Task: estimate the r2SCAN result for Ge incorporated on the In sublattice in BaIn$_2$Sb (space group P4mm, no. 99) (sublattice concentration 1/16).
Answer: density of states within about 0.4 eV of the Fermi level 0.304 states/eV per atom

Q: What does r2SCAN give for Sc$_3$Ru$_2$In$_3$ (space group P31m, no. 157)?
A: The density of states within about 0.4 eV of the Fermi level is 0.678 states/eV per atom.

Q: What does r2SCAN+D4+SOC give for AuAg15In4 (space group P4/mmm)?
A: The density of states within about 0.4 eV of the Fermi level is 0.291 states/eV per atom.

Q: What does HSE06 give for a neutral Au monovacancy in Ta$_4$AuSiC$_2$ (space group P$\bar{6}$m2, no. 187) (cell size N$_{atoms}$ = 32)?
A: The density of states within about 0.4 eV of the Fermi level is 0.357 states/eV per atom.

Task: estimate the LDA result for Ga incorporated on the B sublattice (site 4 of 4) in TiNb$_3$B$_4$ (space group Pmm2, no. 25) (sublattice concentration 1/16).
Answer: density of states within about 0.4 eV of the Fermi level 0.315 states/eV per atom

Q: What does optB88-vdW give for IrSnSe$_4$ (space group C2/m, no. 12)?
A: The density of states within about 0.4 eV of the Fermi level is 0.606 states/eV per atom.

Task: estimate the r2SCAN result for a neutral Ni vacancy (site 1 of 2) in MnNi6Zn (space group P-6m2) (24-atom cell).
Answer: density of states within about 0.4 eV of the Fermi level 0.785 states/eV per atom, spin polarisation near the Fermi level -48.49 %, net spin moment of the cell 20.59 μB and largest spin moment on one atom 3.722 μB

Q: What does HSE06 give for a neutral Al interstitial in V4AlSe8 (space group F-43m) (26-atom cell)?
A: The density of states within about 0.4 eV of the Fermi level is 0.026 states/eV per atom, the spin polarisation near the Fermi level is 97.58 %, the net spin moment of the cell is 17 μB and the largest spin moment on one atom is 2.508 μB.